* oxygen interstitial (O_i) in the vicinity of the monolayer WSe2/a-HfO2 interface, 0.2 Å into the monolayer WSe2 from interface 1, bonded to 1 Hf + 1 Se at charge 0, bonded to 3 Hf at charge -2: HSE06+D3(BJ) (remark: one site in one model; one charge is only metastable; the defect moves or rebonds away from this site; not converged with the cell's size; its depth differs with its charge; this method missed its lab check; includes rebonding) unrelaxed -1 → -2 transition level above the valence band of monolayer WSe2 1.38 eV, E_relax after vertical transition (-1 → -2) 2.67 eV, total mass-weighted displacement, -1/-2 26.1 amu^½ Å